DFT results

Crystal; Symmetry; Case; Method; Remark; Formation energy E_f [eV]; expt.
NbCoSn; I-4m2; neutral O interstitial, under -1.5% of biaxial strain in the (001) plane, 24-atom cell, from the pure elements; PBEsol; -; -0.49; -
ordered Hf0.5Zr0.5C; P4/mmm, no. 123; neutral vacant carbon site (Va_C) (next to 4 Hf and 2 Zr), 32-atom supercell, referenced to the pure elements; revPBE; doubtful: it includes the strain energy of another functional's geometry; 1.34; -
rhombohedral CsGeBr3; R3m, no. 160; neutral interstitial bromine (Br_i), 35-atom supercell, referenced to the pure elements; PBEsol; -; 0.25; -
Ge2SiN4; Imma, no. 74; neutral vacant germanium site (Va_Ge) (4-fold site), 28-atom supercell, referenced to the pure elements; PBEsol; -; 7.77; -
Mo4S3Te5; Cm; neutral Te vacancy (site 3 of 5), 24-atom cell, from the pure elements; rVV10; -; 2.62; -
spinel ZnGa2O4; Fd-3m; neutral O vacancy, 28-atom cell, from the pure elements; LDA; doubtful: it includes the strain energy of another functional's geometry; 5.77; -
SnGeSi4N8; Pm, no. 6; neutral tin-on-silicon antisite defect (Sn_Si) (site 3 of 4), 28-atom supercell, referenced to the pure elements; PBE; -; 4.05; -
Cd3SeTe2; P3m1, no. 156; neutral vacant cadmium site (Va_Cd) (next to 4 Te), 24-atom supercell, referenced to the pure elements; PET-OMat-S+D3(BJ) (machine-learned potential); -; 2.28; -
PbB2SnO6; R-3, no. 148; neutral vacant boron site (Va_B), 40-atom supercell, referenced to the pure elements; optB86b-vdW; doubtful: it includes the strain energy of another functional's geometry; 9.80; -
zinc-blende GaN; F-43m; neutral N interstitial, 32-atom cell, Ga-rich; PBEsol; doubtful; 5.98; -
ordered Hf0.6Zr0.4N; Immm, no. 71; neutral vacant nitrogen site (Va_N) (site 3 of 3), 30-atom supercell, referenced to the pure elements; rSCAN; doubtful: it includes the strain energy of another functional's geometry; 3.51; -
Pb3S2Se; P-3m1, no. 164; neutral vacant lead site (Va_Pb) (next to 3 S and 3 Se), 24-atom supercell, referenced to the pure elements; MACE-MPA-0 (machine-learned potential); -; 1.80; -
InP; -; neutral oxygen at an interstitial site (O_i), indium-rich, 32 atoms/cell; RPBE+D3; doubtful: it includes the strain energy of another functional's geometry; -0.96; -
Si; -; neutral vacancy (Va_Si), 32-atom supercell, referenced to the pure elements; PBEsol; -; 3.71; Si (Fd-3m): vacancy formation energy 3.85 eV (neutral vacancy)
ordered MoS0.5Se1.5; P3m1, no. 156; neutral vacant selenium site (Va_Se) (site 1 of 3), 24-atom supercell, referenced to the pure elements; LDA; doubtful: it includes the strain energy of another functional's geometry; 3.04; -
GaIn2Te3; P-3m1, no. 164; neutral vacant indium site (Va_In), 24-atom supercell, referenced to the pure elements; r2SCAN; -; 0.33; -